First-principles data

Q: What does HSE06 give for monoclinic CaMgSn (P21/m, monoclinic)?
A: The computed band gap E_g is 0.27 eV.